First-principles data

r2SCAN predicts that Cs₂Ag₂SiF₁₂ (space group C2/m) has a net magnetic moment of 0.0 μB/atom. r2SCAN gives L12 PdAu₃ a net magnetic moment of 0.0 μB/atom. r2SCAN+rVV10 gives Mg2Fe5Cu2CdAl6 (space group P4/mmm) a net magnetic moment of 0.0 μB/atom. r2SCAN predicts that ThZr3Ir4 (space group Pmm2) has a net magnetic moment of 0.0 μB/atom. r2SCAN predicts that Zn₃MoO₆ (space group P2) has a net magnetic moment of 0.0 μB/atom. r2SCAN gives FeCo₃ (space group P4/mmm) a net magnetic moment of 2.1 μB/atom. r2SCAN+rVV10 gives NiAu₄S₃ (space group Pm) a net magnetic moment of 0.0 μB/atom. r2SCAN gives phenacite-type trigermanium tetranitride a net magnetic moment of 0.0 μB/atom.